Simulation summary

According to DFT (LDA), Pb4SSe2Te (P4/mmm) (+1% biaxial strain in the (001) plane) has a strain energy per atom of 2.655 meV atom⁻¹ and a mean in-plane stress (negative in compression) of 1.507 GPa.